- amorphous silicon aluminum magnesium oxide (Si0.84Al0.1Mg0.06O1.89): r2SCAN+rVV10 (remark: a learned potential made the glass; this method failed its lab check; its conductivities tend to be low) thermal conductivity at 300 K from Allen-Feldman theory 0.953 W/mK, α(300 K) 0.556 mm²/s
- amorphous Al47Hf39Si14 oxide: r2SCAN+rVV10 (remark: a learned potential made the glass; this method failed its lab check; its conductivities tend to be low) thermal conductivity at 300 K from Allen-Feldman theory 0.891 W/mK, α(300 K) 0.364 mm²/s